{"compound": "Ga4PtRh3Y2", "space_group": "P-4m2", "method": "DFT-r2SCAN", "imaginary dielectric function ε_2 (interband only) at 0.5 eV": 84, "imaginary dielectric function ε_2 (interband only) at 0.75 eV": 51, "imaginary dielectric function ε_2 (interband only) at 1 eV": 38, "imaginary dielectric function ε_2 (interband only) at 1.25 eV": 28, "imaginary dielectric function ε_2 (interband only) at 1.5 eV": 21, "imaginary dielectric function ε_2 (interband only) at 2 eV": 13}
{"compound": "AuZnO2", "space_group": "R-3m", "method": "DFT-r2SCAN", "imaginary dielectric function ε_2 (interband only) at 3 eV": 1.7, "imaginary dielectric function ε_2 (interband only) at 5 eV": 7.0}